Calculated properties

Within rev-vdW-DF2, Sm2SiI2 (R-3m) (remark: 4f moments left out) is found to have a net spin moment of 0.00 μB per atom.
cubic BiO₂ was studied in PBE, where its net spin moment equals 0.00 μB per atom.
LuRhPo (No. 216) was studied in r2SCAN+rVV10, where its net spin moment equals 0.00 μB per atom.
ordered HfNI₀.₅Br₀.₅ (No. 11) was studied in r2SCAN+D4, where its net spin moment equals 0.00 μB per atom.